First-principles data

Compound & Space group & Functional & Remark & Result \\
\hline
In2AlAs3 & P-3m1 & PET-OMAD-S (machine-learned potential) & without LO-TO splitting & highest zone-center phonon frequency 207 cm⁻¹ \\
HgCoBa2O4 & P2/m & GGA-PBEsol & - & net magnetic moment 0.38 μB per atom \\
Mo2ZnMgAs4 & P-3m1 & MACE-MPA-0 (machine-learned potential) & doubtful: it relaxed to a cell whose proportions differ from the given one's by over 8% & shear modulus (Hill average) 34.20 GPa; Young's modulus (Hill average) 90.88 GPa; elastic constant C11 134.8 GPa; elastic constant C12 42.31 GPa; elastic constant C13 82.50 GPa; elastic constant C33 118.0 GPa \\
Na2O & P4_2/mnm & GGA-PBEsol & doubtful & hole mass (harmonic mean over directions) 1.163 m_e \\